Calculated properties

Mg2Cd2Te3Se (C2) by DFT (PBEsol) -> electron effective mass 0.13 m_0
Pb3ZrHfSnO9 (Pm) by DFT (PBE) -> electron effective mass 0.37 m_0
2H-MoTe2 (P6_3/mmc), 2D sheet, 3 layers by vdW-DF-cx -> electron effective mass 0.57 m_0
BiSeI (Pnma) by rev-vdW-DF2 -> electron effective mass 0.27 m_0
ScGaAl2O6 (R3) by DFT (PBE) -> electron effective mass 0.47 m_0
ordered Sc0.6Al0.4N (C2/m) by optB88-vdW -> electron effective mass 0.33 m_0
Hf2ZrSi3N8 (P1) by DFT (PBEsol) -> electron effective mass 1.04 m_0
ordered NaCl0.6Br0.4 (C2/m) by BLYP -> electron effective mass 0.36 m_0
MgZn4SSe4 (R3m) by BLYP -> electron effective mass 0.13 m_0
CdGeCl6 (R3) by PBE+D3(BJ) -> electron effective mass 1.02 m_0
Ni4SiGeO8 (F-43m) by r2SCAN meta-GGA -> electron effective mass 1.03 m_0
W2Se3Te (C2/m), sheet, 2 layers by DFT (PBE) -> electron effective mass 0.64 m_0